DFT results

formula; space group; case; experimental value; theory; remark; surface energy γ [J/m^2]
half-Heusler NiMnSb(110) surface; F-43m, no. 216; 6.2 Å film; -; MACE-MPA-0 (machine-learned potential); -; 1.11
LaSc2Al3; P4/mmm; (110) surface, 9.8 Å film; -; r²SCAN+SOC; -; 1.08
PuRh3(111) surface; Pm-3m, no. 221; 11.4 Å film; -; HISS; doubtful: it includes the strain energy of another functional's geometry; 0.91
rubidium iron molybdate(10-10) surface; P-3, no. 147; 4.9 Å film; -; MACE-MPA-0 (machine-learned potential); not the ground state; 0.34
RaSrCdSb2(110) surface; Cmc21, no. 36; 9.4 Å film; -; SCAN+rVV10; doubtful: it includes the strain energy of another functional's geometry; 0.78
CaPd4P2(001) surface; P42/mnm, no. 136; 7.4 Å film; -; r2SCAN meta-GGA; -; 1.36
Mg2Cr2O7(110) surface; C2/m, no. 12; 14.8 Å film; -; HSEsol; doubtful: it includes the strain energy of another functional's geometry; 0.27
Pb4SSe2Te(001) surface; C2/m, no. 12; 21.3 Å film; -; PET-MAD-S 1.6 (machine-learned potential); -; 0.41
Au2AgZn(110) surface; P4/mmm, no. 123; 4.2 Å film; -; r2SCAN meta-GGA; -; 0.91
Bi2Si2O7(110) surface; C2/m, no. 12; 11.1 Å film; -; r²SCAN+D3(BJ)-ATM; -; 0.73
silica(10-10) surface; R32, no. 155; 4.6 Å film; SiO2 (quartz, P3121): surface energy = 1 J/m² (single crystal, (10-10) face); r2SCAN meta-GGA; -; 1.21
Nb6CN2; P-31m; (10-10) surface, 13.8 Å film; -; r²SCAN+SOC; doubtful: it includes the strain energy of another functional's geometry; 2.80
LaSc5Zn4(101) surface; P4/mmm, no. 123; 6.5 Å film; -; DFT-LDA; doubtful: it includes the strain energy of another functional's geometry; 1.54
Zr6VGa2(10-10) surface; P-62m, no. 189; 19.6 Å film; -; vdW-DF3-opt2; doubtful: it includes the strain energy of another functional's geometry; 1.85
Pt4ZnAl3(100) surface; I4/mmm, no. 139; 10.0 Å film; -; vdW-DF3-opt1; doubtful: it includes the strain energy of another functional's geometry; 1.58
BaPdGeSi2(100) surface; I4mm, no. 107; 8.8 Å film; -; optPBE-vdW; doubtful: it includes the strain energy of another functional's geometry; 0.81
HfSn2GeO8(100) surface; Cmmm, no. 65; 9.9 Å film; -; vdW-DF3-opt2; doubtful: it includes the strain energy of another functional's geometry; 1.29
Sc3CoGa3Sn2(10-10) surface; P-62m, no. 189; 12.0 Å film; -; r2SCAN meta-GGA; -; 0.91
Nb2W2Mo; Fmm2; (110) surface, 5.2 Å film; -; HISS; doubtful: it includes the strain energy of another functional's geometry; 3.46
Nb2IrPd(110) surface; P4/mmm, no. 123; 4.0 Å film; -; PET-MAD-S 1.6 (machine-learned potential); -; 2.49
Sc2Rh3Ga; P-3m1; (10-10) surface, 11.4 Å film; -; HSE06 hybrid DFT; doubtful: it includes the strain energy of another functional's geometry; 2.07
Pt2PdSi4(11-20) surface; R-3m, no. 166; 9.6 Å film; -; r2SCAN meta-GGA; -; 1.27
PdNi7(11-20) surface; R-3m, no. 166; 3.8 Å film; -; GGA-PBEsol; -; 2.45
Pt2GeBi; Pbcm; (010) surface, 10.9 Å film; -; HSE06 hybrid DFT; doubtful: it includes the strain energy of another functional's geometry; 0.74